Computed values

bixbyite In2O3 (Ia-3), interstitial Cl by r²SCAN with HSE06 band edges (remark: a lower state may be missing; a charge may not be stable; the host's gap may be too narrow) => ε(+1/0) − Ev 1.74 eV, Ec − ε(+1/0) 0.87 eV, ε(0/−1) − Ev 1.84 eV, Ec − ε(0/−1) 0.77 eV
P21/c monoclinic phase of HfO2 with Al dopants at 6.25% of cation sites and charge-neutralizing O vacancies at 1.56% of sites, εxx = εyy = 0% referred to the polar phase's (001) plane, this phase's own lowest-energy orientation, one SQS realization, Hf30Al2O63 by r²SCAN+rVV10 => average Bader charge of Al 2.59 e, average Bader charge of Hf 2.72 e, average Bader charge of O -1.38 e
bare C54-TiSi2(001), surface Ti atom (bonded to H and 7 Si, and to C and Al of the adsorbate; 0.1 Å above the adsorbate-free surface's top heavy atom) beside intact adsorbed AlMe2(OiPr), coverage 0.64 per nm² by PBEsol ΔSCF on r²SCAN+rVV10 geometries (remark: its lab check passed, but had no case like this; the thin slab distorts; the surface is metastable, as it has a lower form; its calibration, in a metal, may not carry over; a bond of the surface opens) => binding energy Eb of the titanium 2p3/2 level with respect to the Fermi energy after calibration to one experimental line 453.87 eV
the reaction PF3* → PF2* + F* on Mo(110) by rev-vdW-DF2 (remark: not checked against measurements) => surface reaction energy ΔE, each adsorbate in its own cell -1.04 eV
β-Si3N4 (P6_3/m), C–B defect pair (C_N–B_Si), charge +1, spin 1/2, on the N site with 3 Si at a mean 1.73 Å, about C1 symmetry, nucleus: Si with 4 N at 1.70 to 1.90 Å, 2.71 Å from the atom with the most spin by DD-PBE0 on HSE06 geometries (remark: the isotropic part lacks core polarization) => isotropic ²⁹Si hyperfine parameter A_iso -10.9 MHz, ²⁹Si anisotropic HFCC A_aniso (A∥ = A_iso + 2A_aniso) -0.67 MHz
clean (010)-oriented NiSi surface (Pnma convention, b shorter than a and c), surface Si atom (bonded to 4 Ni and Si, and to C of the adsorbate; level with the adsorbate-free surface's top heavy atom) beside intact adsorbed CF3COOH, coverage = 0.89/nm2 by PBEsol ΔSCF on r²SCAN+rVV10 geometries (remark: its lab check passed, but had no case like this; the thin slab distorts; the surface is metastable, as it has a lower form; at best metastable, as a reacted form is lower) => binding energy Eb of the silicon 2p3/2 level with respect to the Fermi energy after calibration to one experimental line 99.51 eV, Si 2p3/2 core-level shift with respect to the substrate line -0.26 eV
P21/c monoclinic phase of ZrO2 with Ba dopants at 3.12% of cation sites and charge-neutralizing O vacancies at 1.56% of sites, εxx = εyy = +2% referred to the polar phase's (001) plane, this phase's own lowest-energy orientation, one SQS realization, Zr31BaO63 by HSE06 on r²SCAN+rVV10 geometries (remark: not checked against measurements) => energy of the highest filled state with respect to the polar Pca2_1 film's, with the anions as the alignment reference 0.04 eV, CBM relative to the polar Pca21 film's CBM, anion-aligned 0.16 eV
bare a-HfO2 slab, etch step *OH + *OH → *O + H2O(g) (H2O forming from OH and a neighbouring OH; once the site has reacted with 2 HF), simulation cell with a 1.19 nm² cross-section parallel to the surface by transition-state theory on rev-vdW-DF2//r²SCAN+rVV10 (remark: not checked against measurements; one patch of a glass that a learned potential made; the initial surface may have a lower form; the products lie above the transition state) => log10 k for crossing the barrier at 25 °C (k in s⁻¹) -11.4, log10 k for crossing the barrier at 250 °C (k in s⁻¹) -0.8, log10 k for crossing the barrier at 600 °C (k in s⁻¹) 4.9
Lu2Ir3Si5 (Ibam), r2SCAN structure, axes c < a < b by r²SCAN + Boltzmann transport with a constant mean free path (remark: this method missed its lab check; the bands' parts of the mean Hall coefficient nearly cancel, so unequal scattering could change even its sign) => apparent Hall density at T = 295 K based on the magnitude of the average RH 1.55 ×10²² cm⁻³, Hall mobility μH at 295 K per nanometer of mean free path 1.39 cm²/Vs
reaction Ru(cod)(CO)3(g) + 19 O3(g) → Ru(s) + 11 CO2(g) + 6 H2(g) + 19 O2(g), cod: 1,5-cyclooctadiene by rev-vdW-DF2 (remark: this method missed its lab check, putting depositions too far uphill) => reaction energy (electronic) -63.08 eV, free energy of reaction, ΔGr, at 200 °C and a partial pressure of 1 bar for each gas -74.20 eV, free energy of reaction, ΔGr, at 300 °C and a partial pressure of 1 bar for each gas -76.36 eV, free energy of reaction, ΔGr, at 400 °C and a partial pressure of 1 bar for each gas -78.49 eV
4H-SiC (P63mc), F on C's site next to a vacancy of Si, on the hexagonal site of Si and the quasi-cubic site of C, net spin 1 μB at charge +2 and 2 μB at charge +1 by DD-r²SCAN (remark: may be a broken-symmetry spin state) => generalized coordinate change ΔQ, charge states +2/+1 0.73 amu^½ Å, largest atom displacement on changing charge state, +2/+1 0.07 Å
amorphous InGaZnO4 generated with a cooling rate of 270 K/ps, O atom (neighbours Ga at 1.80 Å (which has 4 O), Zn at 1.93 Å (5 O), In at 2.10 Å (6 O)), undefected host, quenched structure no. 2 by r²SCAN ΔSCF (remark: not checked against measurements; a learned potential made the glass) => O 1s core-level shift (CLS) from the mean O binding energy in the pristine film -0.46 eV
amorphous In-Zn oxide (In:Zn = 1:1), O atom (neighbours Zn at 1.91 Å (which has 4 O), Zn at 2.06 Å (4 O), In at 2.10 Å (5 O), In at 2.27 Å (6 O); H at 2.20 Å; 2.2 Å from the defect) at interstitial H (charge 0; as H on metal; nearest metals Zn at 1.6 Å, Zn at 1.9 Å, In at 2.4 Å, Zn at 3.1 Å and Zn at 3.2 Å) by HSE06 on r²SCAN geometries (remark: a learned potential made the glass; the structure isn't a minimum in HSE06; this form is never the stable one in HSE06) => s-projected atomic spin population (PAW sphere) 0.004 electrons, α minus β p-electron population in the atom's PAW sphere 0.138 electrons
gas-phase dissociative ionization e⁻ + BMe2(OSiH3) → BMe(OSiH3) + CH3⁺ + 2 e⁻ by B2GP-PLYP-D3(BJ)//ωB97X-D3(BJ) (remark: not checked against measurements) => 0 K thermochemical threshold energy 14.03 eV
O-transfer step from adsorbed CC(O)O to the Cu(111) surface, CC(O)O* → CCO* + O* by RPBE//rev-vdW-DF2 (remark: not checked against measurements) => surface reaction energy ΔE, each adsorbate in its own cell -0.78 eV
methyl-functionalized amorphous SiO2 (model of SiOCH) with 2.8 Si-CH3/nm² and 1.4 OH/nm², bis(ethylcyclopentadienyl)ruthenium adsorbed on a full inhibitor layer of methanesulfonic acid (bound by MeSO3H + OH* → CH3SO3* + H2O; 0.7 per nm²), cell footprint 1.45 nm² by transition-state theory on rev-vdW-DF2//r²SCAN+rVV10 (remark: not checked against measurements; one patch of a glass that a learned potential made; the slab may have a lower form; with estimated vibrations) => log10 of the first-order rate constant for molecular desorption in s⁻¹ at 150 °C 12.5
adsorbed InCl3 on unpassivated Si(100) with a p(2×2) buckled-dimer reconstruction, coverage 0.85 per nm², reacted: split into In (on Si) and 3 × Cl (on Si), 3 In-Cl bonds opened by r²SCAN+rVV10 (remark: this method missed its lab check; counts from the monomer, though the vapour can be largely dimers; other products may be lower) => reactive adsorption energy E_ads vs. gas-phase adsorbate (more negative = stronger binding) -4.73 eV
gaseous SiH3(OAc) by PBE0-D3(BJ) => Si-H bond length (central atom to ligand) 1.480 Å, shortest center-to-ligand Si-O distance 1.694 Å, maximum Si-O distance between the central atom and its ligands 2.761 Å, partial charge on the central Si from IAO population analysis 0.88 e, Q_Bader of the central Si 2.85 e
Pt5CdP (P4/mmm), r2SCAN-relaxed structure by r²SCAN + SOC + Boltzmann transport with a constant mean free path (remark: the same calculation in r2SCAN missed its lab check) => apparent Hall density at T = 295 K based on the magnitude of the average RH 1.29 ×10²² cm⁻³, Hall mobility μH at 295 K per nanometer of mean free path 2.79 cm²/Vs
Cl on O's site in amorphous In-Ga-Zn oxide (In:Ga:Zn = 1:3:6) by r²SCAN (remark: a learned potential made the glass; not checked against measurements; some of its traps are shallow in r2SCAN, and may ionise in a larger cell) => site-to-site variation (standard deviation) of the +1/-1 defect level 0.41 eV
gas-phase reaction [GaH2(OtBu)]2 → 2 GaH2(OtBu) by ωB97M-V//PBE0-D3(BJ) (remark: not checked against measurements) => reaction enthalpy for dissociation at 298 K 199.6 kJ mol⁻¹, G(products) − G(reactants) at 298 K and 1 bar 137 kJ mol⁻¹, G(products) − G(reactants) at 500 K and 1 bar 92 kJ mol⁻¹, G(products) − G(reactants) at 700 K and 1 bar 48 kJ mol⁻¹
SiHI3 on Ru/Si-terminated RuSi(110) (CsCl prototype) by detailed balance with unit sticking on optB88-vdW//rev-vdW-DF2 (remark: the same calculation in rev-vdW-DF2 missed its lab check on binding energies) => desorption rate constant at 200 °C, log10(k/s⁻¹) 6.0, desorption rate constant at 300 °C, log10(k/s⁻¹) 7.9, desorption rate constant at 400 °C, log10(k/s⁻¹) 9.2
one Sc atom on free-standing pristine monolayer GaS by HSE06+rVV10 on r²SCAN+rVV10 geometries (remark: not checked against measurements; a trap on the path costs more to leave; the highest hop lies on one face, not in the crossing; this method shows no barrier at that structure) => ΔE‡ for passage through the sheet, relative to the landing site -0.01 eV
aqueous reaction Si(OH)3-NH2 + H2F3⁻ (Si–N scission, SiN_x cluster model), 3 added explicit waters, c(etchant) = 1 mol/L, along the associative path by ωB97M-V/SMD//B3LYP-D4 (remark: this method missed its lab check) => electronic energy ΔE of the prereaction complex referenced to the free reactants -84.8 kJ mol⁻¹, electronic energy of TS1 (Si–F bond formation and H transfer) relative to the separated reactants -63.1 kJ mol⁻¹, E_elec rel. to isolated reactants (INT, adduct) -126.9 kJ mol⁻¹, electronic energy of the silicon–nitrogen bond cleavage transition state (TS2) referenced to the infinitely separated reactants -104.7 kJ mol⁻¹, electronic energy of the product complex relative to the isolated reactants -166.0 kJ mol⁻¹
the gas-phase ion-pair formation e⁻ + Ga(NH2)3 → Ga(NH2)2⁺ + NH2⁻ + e⁻ by CCSD(T)//ωB97X-D3(BJ) (remark: not checked against measurements) => 0 K thermochemical threshold energy 9.81 eV
monoclinic HfO2 (P21/c) alloyed with Sc and P at 9.38% and 9.38% of the metal sites, respectively, relaxed lattice parameters and positions (zero stress), one Hf26Sc3P3O64 SQS, no configurational averaging by HSE => mean static dielectric constant at fixed strain 16.7, lowest principal static κ at fixed strain 14.9, intermediate principal value of the clamped static dielectric tensor 15.8, highest principal component of the static clamped-strain permittivity 19.5
gas-phase ion-pair formation e⁻ + Ni(CO)2(PMe3) → Ni(CO)2⁻ + PMe3⁺ + e⁻ by ωB97M-V//ωB97X-D3(BJ) (remark: not checked against measurements; the double hybrid and the other functionals disagree) => 0 K thermochemical threshold energy 8.80 eV
In + Au system (two neutral atoms in free space), lowest-lying state found, measured from the free-atom dissociation limit by scalar-relativistic Hartree-Fock (remark: not checked against measurements) => interaction energy at a separation of 0.4 Å 8476.5 eV, interaction energy at a separation of 0.45 Å 5908.9 eV, interaction energy at a separation of 0.5 Å 4258.2 eV, interaction energy at a separation of 0.6 Å 2373.9 eV, interaction energy at a separation of 0.7 Å 1371.5 eV, interaction energy at a separation of 0.8 Å 813.8 eV
sinoite (Si2ON2), substitutional Ce impurity at the Si site (Ce_Si) by r²SCAN (remark: this charge state isn't settled) => nearest-neighbour distance dNN of Ce (neighbour: O), charge -2 2.23 Å, Δr(Ce) from the lattice site, q = -2 0.87 Å
Al(CH2CHCH2)(N(CH3)2) adsorbed on Al/Ni-terminated NiAl(110) by rev-vdW-DF2 => d(Al_ads–Ni_surf), shortest 2.40 Å, shortest adsorbate-surface Al-Al bond length 2.73 Å, d(N_ads–Al_surf), shortest 2.07 Å, internal Al-C bond length of the adsorbate 2.03 Å, largest C-C bond length inside the adsorbate 1.47 Å, internal Al-N bond length of the adsorbate 1.95 Å
coincidence interface of Ir(111) with bcc Ta(110), 6:5 coincidence cell, rotation angle 19.5°, Ta strained by 0.8% and -1.3% by r²SCAN (remark: not checked against measurements; an idealized interface) => energy per unit area to cleave the Ir just behind its interfacial layer 3.67 J/m²
the aqueous conversion of C6H6O7²⁻ (singlet, closed by a hydrogen bond from an acidic OH to another of its oxygens, protonated at alcohol O and carboxyl O) to C6H6O7²⁻ (singlet, protonated at alcohol O and carboxyl O), ligand, in any protonation state: citrate by ωB97M-V/SMD//B3LYP-D4 with 12 explicit outer waters and a learned potential's vibrations (remark: not checked against measurements; unsure by about 10 kJ/mol) => ΔG° at 25 °C 7.0 kJ mol⁻¹